(CH3)3CNH2* on Mo(110) at an EtCp precoverage of 2.3 nm⁻² (1.75 nm² cell) was studied in optB88-vdW//rev-vdW-DF2 (remark: the same calculation in rev-vdW-DF2 missed its lab check on clean surfaces; the clean surface's cell may differ in width), where its E_ads − E_ads(clean surface), positive if weaker equals 0.48 eV.

Within rev-vdW-DF2, CH2CH2OH on the (0001) face of ruthenium precovered by N,N′-dimethylacetamidinate at 3.1 per nm² (1.59 nm² cell, Me-amd: N,N'-dimethylacetamidinate) (remark: this method missed its lab check on clean surfaces; the clean surface's cell may differ in width) is found to have an E_ads − E_ads(clean surface), positive if weaker of 1.09 eV.